DFT results

Calculations on an O atom (bonded to H and C, and to Hf of the surface; donating an H bond to O) of intact adsorbed hexafluoroacetylacetone (enol) on amorphous HfO2 bearing 6.7 fluorine atoms per square nanometer (coverage 0.84 × 10¹⁴ cm⁻²) with HSE06 ΔSCF on r²SCAN+rVV10 geometries (remark: its lab check passed, but had no case like this; one small patch, and a learned potential made the glass; the surface is metastable, as it has a lower form; a bond of the surface opens) yield a BE(O 1s) relative to E_vac of the surface prior to adsorption (single-line experimental calibration) of 539.66 eV and an O 1s relative binding energy (substrate line set to zero) of 4.03 eV. With HSE06 ΔSCF on r²SCAN+rVV10 geometries, we obtain for an O atom (in C4H10AlO3; bonded to 2 O) of the adsorbed product of the step O-AlEt2* + O3 → O-AlEt(CH2CH2-OOOH)* (earlier: AlEt3 monomer binds at O-H and loses Et as C2H6) on hydroxylated α-cristobalite SiO2(101) (single silanols, 4.9 OH/nm²) (coverage 0.61 × 10¹⁴ cm⁻²) (remark: its lab check passed, but had no case like this; the product may have lower forms; less sure, as electrons probably drifted into a level that the hole pulls down) a BE(O 1s) relative to E_vac of the surface prior to adsorption (single-line experimental calibration) of 540.23 eV and an O 1s relative binding energy (substrate line set to zero) of 2.28 eV.